AlSb (F-43m) with O on 6.25% of the Sb sites (1.1×10²¹ cm⁻³) (periodic array of neutral dopants, at the undoped r2SCAN+rVV10 lattice, site symmetry 3m, no spin-orbit coupling) was studied in r²SCAN (remark: not checked against measurements), where its energy separation of the L valley from the lowest conduction band minimum in the undoped crystal equals 0.229 eV and its conduction band energy at the Γ point with respect to the CBM in the pristine host equals 0.626 eV.
AlSb (F-43m) with C on 6.25% of the Sb sites (1.1×10²¹ cm⁻³) (periodic array of neutral dopants, at the undoped r2SCAN+rVV10 lattice, no spin-orbit coupling) was studied in HSE06 on r2SCAN geometries (remark: not checked against measurements), where its energy separation of the L valley from the lowest conduction band minimum in the undoped crystal equals 0.191 eV and its conduction band energy at the Γ point with respect to the CBM in the pristine host equals 0.524 eV.
Within LAK on r2SCAN geometries, GaSb (space group F-43m) doped with 5.5×10²⁰ cm⁻³ In occupying 3.12% of the Ga sublattice (non-SOC calculation, ordered array of charge-neutral dopants, undoped r2SCAN+rVV10 cell parameters) (remark: not checked against measurements) is found to have an energy separation of the L valley from the lowest conduction band minimum in the undoped crystal of 0.126 eV, a dopant-induced change in the L-valley offset from the conduction band edge of -0.008 eV, a conduction valley offset ΔEΔ from the band edge at k/kX = 0.81 in the undoped crystal of 0.455 eV and an energy shift upon doping of the conduction valley at 0.81 of the Γ–X distance, measured from the band edge of -0.016 eV.
GaSb (space group F-43m) doped with 5.5×10²⁰ cm⁻³ Pb occupying 3.12% of the Ga sublattice (non-SOC calculation, ordered array of charge-neutral dopants, undoped r2SCAN+rVV10 cell parameters) was studied in r²SCAN (remark: not checked against measurements; its carriers are neither clearly free nor bound), where its energy separation of the L valley from the lowest conduction band minimum in the undoped crystal equals 0.194 eV, its dopant-induced change in the L-valley offset from the conduction band edge equals -0.019 eV, its conduction valley offset ΔEΔ from the band edge at k/kX = 0.81 in the undoped crystal equals 0.557 eV and its energy shift upon doping of the conduction valley at 0.81 of the Γ–X distance, measured from the band edge equals 0.002 eV.
GaAs (space group F-43m) doped with 6.9×10²⁰ cm⁻³ Cl occupying 3.12% of the As sublattice (non-SOC calculation, ordered array of charge-neutral dopants, local symmetry C2v, undoped lattice constants from r2SCAN) was studied in TASK on r2SCAN geometries (remark: not checked against measurements), where its energy separation of the L valley from the lowest conduction band minimum in the undoped crystal equals 0.337 eV and its dopant-induced change in the L-valley offset from the conduction band edge equals -0.091 eV.
the F-43m phase of GaAs with P-for-As substitution at 6.25% of the As positions (doping level 1.4×10²¹ cm⁻³) (neutral dopants arranged periodically, fixed undoped r2SCAN cell, without spin-orbit interaction) was studied in TASK on r2SCAN geometries (remark: not checked against measurements), where its energy separation of the L valley from the lowest conduction band minimum in the undoped crystal equals 0.340 eV and its dopant-induced change in the L-valley offset from the conduction band edge equals -0.021 eV.
Within r²SCAN, GaP (space group F-43m) doped with 3.9×10²⁰ cm⁻³ Ge occupying 1.56% of the P sublattice (neutral dopants arranged periodically, fixed undoped r2SCAN cell, without spin-orbit interaction) (remark: not checked against measurements) is found to have an energy separation of the L valley from the lowest conduction band minimum in the undoped crystal of 0.184 eV, a dopant-induced change in the L-valley offset from the conduction band edge of 0.000 eV, a conduction band energy at the Γ point with respect to the CBM in the pristine host of 0.486 eV and a change in Γ-valley energy upon doping, measured from the conduction band edge of 0.007 eV.
GaP (space group F-43m) doped with 3.9×10²⁰ cm⁻³ S occupying 1.56% of the P sublattice (neutral dopants arranged periodically, fixed undoped r2SCAN cell, without spin-orbit interaction) was studied in LAK on r2SCAN geometries (remark: not checked against measurements), where its energy separation of the L valley from the lowest conduction band minimum in the undoped crystal equals 0.229 eV, its dopant-induced change in the L-valley offset from the conduction band edge equals 0.014 eV, its conduction band energy at the Γ point with respect to the CBM in the pristine host equals 0.660 eV and its change in Γ-valley energy upon doping, measured from the conduction band edge equals 0.067 eV.
Within TASK on r2SCAN geometries, the F-43m phase of AlSb with Cd-for-Al substitution at 6.25% of the Al positions (doping level 1.1×10²¹ cm⁻³) (non-SOC calculation, ordered array of charge-neutral dopants, undoped r2SCAN+rVV10 cell parameters) (remark: not checked against measurements) is found to have an energy separation of the L valley from the lowest conduction band minimum in the undoped crystal of 0.373 eV, a dopant-induced change in the L-valley offset from the conduction band edge of 0.014 eV, a conduction band energy at the Γ point with respect to the CBM in the pristine host of 0.956 eV and a change in Γ-valley energy upon doping, measured from the conduction band edge of -0.022 eV.
Within r²SCAN, GaSb (F-43m) with Zn on 3.12% of the Ga sites (5.5×10²⁰ cm⁻³) (periodic array of neutral dopants, at the undoped r2SCAN+rVV10 lattice, no spin-orbit coupling) (remark: not checked against measurements) is found to have an energy separation of the L valley from the lowest conduction band minimum in the undoped crystal of 0.194 eV, a dopant-induced change in the L-valley offset from the conduction band edge of -0.017 eV, a conduction valley offset ΔEΔ from the band edge at k/kX = 0.81 in the undoped crystal of 0.557 eV and an energy shift upon doping of the conduction valley at 0.81 of the Γ–X distance, measured from the band edge of -0.021 eV.
Within r²SCAN, SiGe (F-43m) with Mg on 3.12% of the Si sites (7.3×10²⁰ cm⁻³) (ordered alloy, periodic array of neutral dopants, at the undoped r2SCAN lattice, no spin-orbit coupling) (remark: not checked against measurements) is found to have an energy separation of the L valley from the lowest conduction band minimum in the undoped crystal of 0.421 eV and a dopant-induced change in the L-valley offset from the conduction band edge of 0.016 eV.